DFT results

TaZrN (001) (P4/nmm) by the study of adsorption in HSE06 (starting from r2SCAN's structures) => adsorption energy of H by HSE06 0.15 eV